Formula, System, Theory, Remark, Lower bound of log10 of the TiN(100)-to-Si3N4 uptake-rate ratio at 150 °C, Lower bound of log10 of the TiN(100)-to-Si3N4 uptake-rate ratio at 250 °C, Lower bound of log10 of the TiN(100)-to-Si3N4 uptake-rate ratio at 350 °C, log10(r_TiN(100)/r_Si3N4) upper bound (150 °C), log10(r_TiN(100)/r_Si3N4) upper bound (250 °C), log10(r_TiN(100)/r_Si3N4) upper bound (350 °C)
bare TiN(100) surface relative to an amorphous Si3N4 surface with NH2 and NH densities of 4.3 and 4.3 nm⁻², "initial uptake of tricarbonyl(trimethylenemethane)ruthenium after the inhibitor pyrrole (100 Pa; a full layer wherever it stays), at 10 Pa precursor", transition-state theory on optB88-vdW//r2SCAN+rVV10 (no better than guessing on published processes), "r2SCAN+rVV10 missed its lab check on sticking probabilities; first steps on ideal surfaces, not a film's selectivity; one patch of a glass that a learned potential made; the limits are for a further step that takes 1 s or no time; the slab has a lower form; this approach missed its lab check on selectivity; uptake on Si3N4 is rough; uptake on TiN(100) is rough", -15.7, -13.9, -12.0, -4.6, -2.7, -2.6